Calculated properties

| compound | symmetry | method | near-Fermi-level density of states (DOS, window half-width ≈ 0.4 eV) [states/eV per atom] |
|---|---|---|---|
| Ba$_{3}$ScNb$_{2}$O$_{9}$ | P$\bar{3}$m1, #164 | optPBE-vdW | 0.211 |